We ran MACE-MPA-0 (machine-learned potential) on monoclinic LaYScBiO6 [Pm] and found that its E_f is -2.94 eV/atom.
We ran DFT (PBEsol) on cubic SrMgFeH6 [F-43m] and found that its E_f is -0.42 eV/atom.